C4Si(10-11) surface (space group No. 166), film 9.5 angstroms in thickness | DFT-PBEsol | average distance from each atom to its closest neighbor: 1.575 Å | slab thickness between the outermost nuclei: 9.778 Å | closest atom–atom distance: 1.338 Å
Ca2NF (space group No. 166) | DFT (LDA) | calculated maximum gap around the Fermi energy: 1.800 eV | calculated electronic gap between occupied and empty levels: 1.800 eV